Calculated properties

| Crystal | Symmetry | System | Functional | Remark | Electron affinity (EA) [eV] | experimental value |
|---|---|---|---|---|---|---|
| K3Cl2Br | Immm | (001) surface plane, 20.7 Å thick film | PBE0@PBE | - | 0.86 | - |
| Sb2SeTe2 | R3m | sheet, 2 layers | r2SCAN+D4 | doubtful | 4.86 | - |
| CoP2 | P21/c | (010) surface, 11.1 Å film | B3LYP | doubtful: the step to a band edge, which was taken from another method's bands, may not hold here | 4.64 | - |
| layered hexagonal AlN | P63/mmc | (0001) surface, 6.3 Å film | DFT-PBE | - | 2.25 | AlN (P63mc): electron affinity = 1.9 eV |
| alumina | Pnnm | (010) surface plane, 19.4 Å thick film | DFT (r2SCAN) | - | 4.05 | Al2O3 (phase not stated): electron affinity = 1.92 eV |
| wurtzite aluminum phosphide | - | (11-20) surface plane, 11.6 Å thick film | HSE06@PBE | - | 3.69 | - |
| CaBiS2F | P4/nmm | ultrathin sheet, 1-layer | HSE06@PBE | - | 3.99 | - |
| rock-salt lead selenide | - | (110) surface plane, 4.4 Å thick film | DFT (LDA) | - | 3.54 | PbSe (Fm-3m): electron affinity = 4.2 eV |
| Pb6S5Se | C2/m | (100) surface plane, 12.8 Å thick film | DFT (r2SCAN) | - | 3.31 | - |
| BiSeCl | Pnma | (001) surface, 11.7 Å film | DFT-PBE | - | 4.37 | - |
| β-silicon nitride | P6_3/m | (0001) surface plane, 7.3 Å thick film | DFT-PBEsol | - | 3.94 | Si3N4 (amorphous): electron affinity = 2 eV |
| scheelite-type NaO4I | I41/a | (001) surface, 14.7 Å film | SCAN | - | 6.14 | - |